DFT results

At the DFT (r2SCAN) level, the sodium beryllium gallium chloride NaBeGaCl4 [#11] shows a hole density-of-states effective mass of 2.0 m_0, a VB effective density of states at 300 K of 7.1e+19 cm⁻³ and an energy separation ΔE to the next valence band of 0.00 eV. According to DFT (r2SCAN), LiPaTa2O8 [C2/m] has a Pa 6d PDOS per atom integrated over occupied states of 1.6, an occupied Pa 6d band center relative to the valence band maximum of -3.35 eV, a Pa 5f PDOS per atom integrated over occupied states of 1.5, an occupied Pa 5f band center relative to the valence band maximum of -1.84 eV, a Ta 5d PDOS per atom integrated over occupied states of 2.3 and an occupied Ta 5d band center relative to the valence band maximum of -3.84 eV.